First-principles data

At the r2SCAN level, an O atom (bonded to 3 In and 1 Ga; 2.62 Å from the defect) at interstitial H (charge -1; as H on metal; nearest metals Ga at 1.5 Å, In at 2.0 Å, In at 2.8 Å, Ga at 3.1 Å and In at 3.5 Å) in non-crystalline In-Ga oxide of metal composition In:Ga = 1:1 (remark: such values missed their lab check; a learned potential made the glass; usually not the lowest form at this charge; the sign means little, as η is near 1) shows a ¹⁷O quadrupolar coupling constant C_Q of -3.37 MHz and a η<sub>Q</sub> of 0.97.
According to BEEF-vdW on rev-vdW-DF2 geometries, an ordered monolayer of the amine C10H6F17N (R-NH2 → RNH2*, R = 1H,1H,2H,2H-perfluorodecyl) on uncoated TiN(100) substrate (3.74 molecules per nm², 2 per cell) (remark: this kind of calculation missed its lab check; such changes were mostly too negative) has a change in work function after coating (Δφ) of -0.09 eV.
At the r2SCAN on r2SCAN+rVV10 geometries level, the reaction Si-O + NH3 → Si-NH2 + H-O of one molecule with one Si-O bond in SiOₓ (amorphous, x = 1.5, cell formula Si<sub>44</sub>O<sub>66</sub>) (at one 1.64 Å bond picked for a low transition state, with the attacked Si bonded to 3 O and 1 Si, and the leaving O to 2 Si at an angle of 141° to the bond) (remark: the same calculation in r2SCAN+rVV10 missed its lab check on reaction energies; the glass is a bond-switching model) shows an energy of reaction from the separated gas molecule and glass, negative when energetically favored of 0.62 eV.
At the HSE06 level, the (H<sub>i</sub>–Al<sub>Si</sub>) defect complex in hafnon (hafnium silicate) (charge +1, spin 1/2, about C1 symmetry, nucleus: Hf with 8 O at 2.05 to 2.31 Å, 2.2 Å from the atom with the most spin) shows a Voronoi spin population of the atom of -0.009 electrons, a p-projected spin magnetization within the atom's PAW sphere of -0.001 electrons and an atomic d spin population ρ<sub>d</sub> (PAW sphere) of -0.009 electrons.
At the HSE06 on r2SCAN geometries level, an O atom (bonded to 2 In and 1 Ga; 2.42 Å from the defect) at interstitial H (charge -1; as H on metal; nearest metals Zn at 1.6 Å, In at 2.0 Å, In at 2.7 Å, Ga at 3.1 Å and In at 3.4 Å) in amorphous In-Ga-Zn oxide (In:Ga:Zn = 3:1:1) (remark: such values missed their lab check; a learned potential made the glass; usually not the lowest form at this charge) shows a ¹⁷O quadrupolar coupling constant C_Q of 5.79 MHz.
At the PBEsol on r2SCAN geometries level, Na diffusion via vacancies in niobium trialuminide (NbAl<sub>3</sub>) (I4/mmm) (on Al's site, paired with a vacancy of Al) (remark: not checked against measurements; an upper bound; activation energies built on it missed their lab check) shows an E<sub>m</sub> in the (001) plane of 1.21 eV, an upper bound on the migration barrier for three-dimensional diffusion of 1.72 eV and a peak energy of the highest impurity–vacancy exchange step, measured from the most strongly bound impurity–vacancy pair of 0.62 eV.
At the HSE06 + one-dimensional multiphonon theory level, the (H<sub>i</sub>–N<sub>O</sub>) defect complex in monoclinic gallium oxide (on the O site with 3 Ga neighbours at a mean 1.87 Å, net spin 1 μB at charge +1 and 0 μB at charge 0, in a metastable form at charge +1) (remark: one charge is never the lowest (negative U); the host also self-traps holes; from an extrapolated curve; other routes probably dominate; such values missed their lab check badly, and real capture can be far faster) shows a direct NMP hole capture cross section, 300 K, charge state 0 of 7e-18 cm², a direct NMP hole capture cross section, 150 K, charge state 0 of 1.6e-18 cm², a direct NMP hole capture cross section, 450 K, charge state 0 of 1.6e-17 cm², a hole trapping coefficient at room temperature via direct multiphonon emission, trap charge state 0 prior to capture of 4.2e-11 cm³/s and an E<sub>a</sub>(σ<sub>p</sub>) near 300 K, q = 0 before capture of 0.06 eV.
According to rev-vdW-DF2, Si/Ti-terminated TiSi(210) with one Si atom 3.4 Å below the surface replaced by Ru (axes b < c < a) has a z(Ru) − z(top atoms of clean surface) of -3.37 Å, an off-site displacement of Ru of 0.14 Å, a nearest-neighbor Ru–Si distance of 2.43 Å, a nearest-neighbor Ru–Ti distance of 2.47 Å, a QTAIM charge of Ru of -1.58 e and a Δr<sub>max</sub> (host atoms) of 0.11 Å.
At the HSE06 level, an O vacancy near the interface of HfO2 on Ge(001) (0.2 Å into the amorphous HfO2 from interface 2, the lower (001) face of Ge against HfO2, at a site bonded to 2 Ge + 1 Hf) (remark: one site in one model; this method missed its lab check) shows an isotropic 73Ge hyperfine parameter at the most spin-polarized atom in charge state -1 of -301.3 MHz.
At the HSE06 on r2SCAN geometries level, a Zn atom (bonded to 4 O at 1.94 to 2.08 Å) in amorphous In-Zn oxide (In:Zn = 1:2) (defect-free, quenched sample 7) (remark: such values missed their lab check; a learned potential made the glass) shows a ⁶⁷Zn quadrupole coupling constant (C_Q) of 18.2 MHz.
At the HSE06 ΔSCF on r2SCAN+rVV10 geometries level, a Sn atom (in C6H18N3Sn; bonded to 3 N) of reacted Sn(NMe2)4 (split into C6H18N3Sn (on Ge) and C2H6N (on Ge)) on clean (100) surface of germanium with p(2×2) ordering of buckled dimers (coverage 0.78 per nm²) (remark: not checked against measurements; other products may be lower) shows a Sn 3d5/2 BE shift referenced to Sn bonded to 4 N in the free tetrakis(dimethylamino)tin molecule of -0.59 eV.
At the rev-vdW-DF2//r2SCAN+rVV10 level, the etch step (*O)2HfF2 + H2O(g) → (*O)HfF2(OH) + *OH (H2O breaking the Hf-O back bond; once the site has reacted with 1 HF; Hf in place of the reacting Si atom; the site also has a dative bond to *OH) on (101) surface of α-cristobalite SiO<sub>2</sub> with a single-silanol density of 4.9 nm⁻² (1.63 nm² cell) (remark: r2SCAN+rVV10 missed its lab check on barriers) shows a reverse barrier height of 0.04 eV.
At the r2SCAN on HSE06 geometries level, Ni on Mg's site in MgO (Fm-3m) (charge +1, spin 1/2, about D4h symmetry, nucleus: Mg with 6 O at 2.08 to 2.11 Å, 4.23 Å from the atom with the most spin, mean of 2 alike) (remark: the isotropic part lacks core polarization) shows an isotropic hyperfine constant a(²⁵Mg) of -2.26 MHz and a b(²⁵Mg) = (A∥ − a)/2 of -0.38 MHz.
At the HSE06 level, N<sub>Ga</sub> in gallium nitride (GaN) (charge -2, spin 1, about C1 symmetry, nucleus: Ga with 4 N at 1.91 to 1.93 Å, 2.69 Å from the atom with the most spin) (remark: the state is in doubt; the ground state is unsure; the isotropic part lacks core polarization) shows a gallium-69 hyperfine parameter along the principal axis of weakest coupling of 133 MHz, a gallium-69 hyperfine parameter along the principal axis of second-strongest coupling of 135 MHz and a principal value of A(⁶⁹Ga) with the greatest magnitude of 169 MHz.
At the HSE06 level, Ge on La's site next to Y on La's site in hexagonal La2O3 (P-3m1) (charge 0, spin 1/2, about Cs symmetry, nucleus: O with 1 Ge at 1.92 Å, 2 La at 2.47 Å and 1 Y at 2.51 Å, 1.92 Å from the atom with the most spin) (remark: this charge is never the stable one) shows a ¹⁷O HFC principal value A<sub>ii</sub> (lowest in magnitude) of -79.3 MHz, a ¹⁷O A-tensor eigenvalue of intermediate magnitude of -79.8 MHz, a largest-magnitude principal value of the ¹⁷O hyperfine tensor of -142 MHz and a core-polarisation term of the isotropic ¹⁷O HFCC of 16.4 MHz.
At the PBEsol level, polar o-Hf<sub>0.5</sub>Zr<sub>0.5</sub>O<sub>2</sub> with 6.25% of the cations replaced by Lu and 1.56% of the O sites left vacant as compensation ((001) film at -2% biaxial strain, one quasi-random Hf15Zr15Lu2O63 cell, uniform polarization reversal with oxygen crossing the cation planes, through Pbcm) (remark: not checked against measurements) shows a ferroelectric switching energy barrier of 134.6 meV per formula unit, an energy difference between the reversed and initial states at fixed dopant positions of 2.3 meV per formula unit and a c-axis spontaneous polarization, half the polarization change on switching of 65.8 μC/cm².
At the LAK ΔSCF on r2SCAN geometries level, an In atom (with a share of the trapped electrons; neighbours O at 2.06, 2.15, 2.18 and 2.27 Å; nearest metal In at 2.82 Å; 2.25 Å from the defect) at an O vacancy holding one H (charge -1; as H on metal; the missing O was bonded to 3 In; nearest metals In at 1.7 Å, In at 2.0 Å, In at 2.3 Å, In at 2.9 Å and Zn at 3.4 Å) in non-crystalline In-Zn oxide of metal composition In:Zn = 5:1 (remark: not checked against measurements; a learned potential made the glass; the structure isn't a minimum in HSE06; it may ionize in a larger cell; metals trap two of the electrons, and in HSE06 such forms are almost never as stable as charge +1; without the cell's charged background, about 0.2 eV higher per unit of positive charge) shows an In 3d chemical shift in binding energy, referenced to the average of all In sites in the defect-free film of -0.48 eV.
According to r2SCAN+rVV10, a Cl atom (bonded to Nb; Cl-Nb 2.33 Å; one of 4 alike) of intact adsorbed NbCl5 on Si(100)-(2×1) slab with one OH at the same end of every dimer in a row and one H at the opposite end (coverage 0.85 per nm²) (remark: the surface is metastable, as it has a lower form) has a Δz above the uppermost heavy atom of the adsorbate-free surface of 2.7 Å.
According to r2SCAN+rVV10 on rev-vdW-DF2 geometries, an ordered monolayer of the phosphonic acid C11H23O3P (R-PO(OH)2 → RPO3H* + H*, R = undec-10-enyl, H* on a surface anion) on bare rutile TiO2(110) (5.23 molecules per nm², 2 per cell) (remark: this kind of calculation missed its lab check; sensitive to the slab's thickness; such changes were mostly too negative; not every molecule is bonded to the surface; protons moved, so the layer isn't quite the equation's product) has a Φ<sub>coated</sub> − Φ<sub>uncoated</sub> (step in E<sub>vac</sub> at zero band bending) of -1.14 eV.
At the r2SCAN level, Ca/Sn co-substituted wurtzite AlN with cation-site fractions of 25% Ca and 25% Sn (stress-free, one quasi-random Al24Ca12Sn12N48 cell) shows an ε<sub>11</sub>^S (static, ⊥ c) of 10.36 and a static k value along c at fixed strain of 12.13.
According to RPBE//rev-vdW-DF2, Hf(NH)Cl<sub>2</sub>(a) → HfNCl<sub>2</sub>(a) + H(a) on HfN(100)-Hf/N (remark: this method puts whole depositions too far uphill) has a reaction energy relative to isolated adsorbed species, without coadsorbate interactions of -0.09 eV.
According to harmonic transition-state theory on rev-vdW-DF2, the reaction Ru(dmpd)2* → Ru(CH3C(CH)CHC(CH2)CH3)(dmpd)* + H* on Ru(0001) precovered with 1.3 dmpd per nm² (1.59 nm² cell, dmpd: 2,4-dimethylpentadienyl) (remark: this method missed its lab check on clean surfaces' barriers; may be too fast, as any rise to the separated fragments isn't counted) has a 200 °C forward rate constant, log10(k/s⁻¹) of 11.8, a 300 °C forward rate constant, log10(k/s⁻¹) of 12.2 and a 400 °C forward rate constant, log10(k/s⁻¹) of 12.5.
At the PBEsol on r2SCAN geometries level, Rh in solid solution in tungsten carbide (WC) (P-6m2) (rich limits set by the pure elements or spontaneous vacancies, ignoring other compounds) (remark: the same calculation in r2SCAN missed its lab check) shows an equilibrium activation energy Q for diffusion via W vacancies in the W-rich limit, measured from its lowest-energy site of 10.19 eV and an equilibrium E<sub>a</sub> for W-vacancy-assisted diffusion from the ground-state site, C-rich of 9.70 eV.
According to LAK ΔSCF on r2SCAN geometries, an O atom (neighbours Ga at 1.88 Å (which has 4 O), Ga at 1.95 Å (3 O), Zn at 2.01 Å (5 O), In at 2.32 Å (5 O); 2.52 Å from the defect) at an O vacancy (charge 0; the missing O was bonded to 2 In, 1 Ga and 1 Zn; nearest metals Zn at 1.5 Å, Ga at 1.7 Å, In at 2.2 Å, In at 2.7 Å and In at 3.2 Å) in In-Ga-Zn oxide (amorphous, 3:2:1 metal atomic ratio) (remark: not checked against measurements; a learned potential made the glass) has an O 1s chemical shift in binding energy, referenced to the average of all O sites in the defect-free film of 0.13 eV.